First-principles data

* clean Cu(111), inhibitor layer of butanethiol (bound by BuSH → C4H9S* + ½ H2), inhibitor coverage 0.7 nm⁻² (molecules), 1.48 nm² cell: r2SCAN+rVV10 mean S-Cu bond length to the surface 2.25 Å, average Bader charge on each molecule's largest adsorbed fragment -0.37 e, Δμ_z of the cell relative to the uninhibited surface, with z along the outward normal and positive meaning positive end outward 0.53 e Å